formula & method & result \\
\hline
In on InAs(001) & r2SCAN & interfacial energy per unit area (γ$_{int}$) 0.427 J m⁻² \\
GaP (100) with a Pt$_2$Ge overlayer & r2SCAN & interfacial energy per unit area (γ$_{int}$) 0.499 J m⁻² \\
Al on AlP(001) & r2SCAN & interfacial energy per unit area (γ$_{int}$) 1.08 J m⁻² \\
Cd on CdSe(0001) & r2SCAN & interfacial energy per unit area (γ$_{int}$) 0.325 J m⁻² \\
ZnTe (001) with an Er overlayer & r2SCAN & interfacial energy per unit area (γ$_{int}$) -1.71 J m⁻² \\
In$_2$AsP (001) with an Ir overlayer & r2SCAN & interfacial energy per unit area (γ$_{int}$) 0.617 J m⁻² \\
In$_2$AsP (001) with an Au overlayer & r2SCAN & interfacial energy per unit area (γ$_{int}$) 0.384 J m⁻² \\
ZnS (001) with a Pt overlayer & r2SCAN & interfacial energy per unit area (γ$_{int}$) 0.901 J m⁻² \\
InGaP$_2$ (110) with a CoSi$_2$ overlayer & r2SCAN & interfacial energy per unit area (γ$_{int}$) 1.43 J m⁻² \\
Zr5Si3 on GaP(001) & r2SCAN & interfacial energy per unit area (γ$_{int}$) 0.117 J m⁻² \\
CdSe (0001) with a ScSi overlayer & r2SCAN & interfacial energy per unit area (γ$_{int}$) -1.39 J m⁻² \\
Ag/Co interface & r2SCAN & specific interface energy σ$_{int}$ 1.13 J m⁻²; W$_{sep}$ 2.19 J m⁻² \\
ZnS (110) with a TaSi$_2$ overlayer & r2SCAN & interfacial energy per unit area (γ$_{int}$) 1.45 J m⁻² \\
Ti on Cd2SeTe(001) & r2SCAN & interfacial energy per unit area (γ$_{int}$) -0.764 J m⁻² \\
Er on GaSb(110) & r2SCAN & interfacial energy per unit area (γ$_{int}$) -2.46 J m⁻² \\
In$_2$AsP (110) with a Re overlayer & r2SCAN & interfacial energy per unit area (γ$_{int}$) 1.20 J m⁻² \\
CdSe (0001) with a CaSi overlayer & r2SCAN & interfacial energy per unit area (γ$_{int}$) -2.13 J m⁻² \\
Ge (111) with an Er$_3$Si$_5$ overlayer & r2SCAN & interfacial energy per unit area (γ$_{int}$) -0.0974 J m⁻² \\
CdSe (10$\bar{1}$0) with a Ru overlayer & r2SCAN & interfacial energy per unit area (γ$_{int}$) 1.53 J m⁻² \\
Ga$_2$AsSb (110) with a Nb overlayer & r2SCAN & interfacial energy per unit area (γ$_{int}$) 0.353 J m⁻² \\
InGaAs$_2$ (001) with a PdCoO$_2$ overlayer & r2SCAN & interfacial energy per unit area (γ$_{int}$) -1.59 J m⁻² \\
Cu on Si(001) & r2SCAN & interfacial energy per unit area (γ$_{int}$) 0.947 J m⁻² \\
BP (110) with a Li overlayer & r2SCAN & interfacial energy per unit area (γ$_{int}$) -0.638 J m⁻² \\
Ga$_2$AsP (001) with a Hf overlayer & r2SCAN & interfacial energy per unit area (γ$_{int}$) -0.979 J m⁻² \\
In$_2$AsP (001) with a Na overlayer & r2SCAN & interfacial energy per unit area (γ$_{int}$) -0.686 J m⁻² \\
Lu on BP(001) & r2SCAN & interfacial energy per unit area (γ$_{int}$) -0.769 J m⁻² \\
Cd$_2$SeTe (001) with a Ti$_5$Ge$_3$ overlayer & r2SCAN & interfacial energy per unit area (γ$_{int}$) 0.200 J m⁻² \\
Si (100) with a TaSi$_2$ overlayer & r2SCAN & interfacial energy per unit area (γ$_{int}$) 1.56 J m⁻² \\
Si (100) with a Ba overlayer & r2SCAN & interfacial energy per unit area (γ$_{int}$) -0.447 J m⁻² \\
CoSi2 on GaP(001) & r2SCAN & interfacial energy per unit area (γ$_{int}$) 1.20 J m⁻² \\
CdSe (0001) with an Ag overlayer & r2SCAN & interfacial energy per unit area (γ$_{int}$) 0.562 J m⁻² \\
GaP (110) with a K overlayer & r2SCAN & interfacial energy per unit area (γ$_{int}$) 0.0431 J m⁻² \\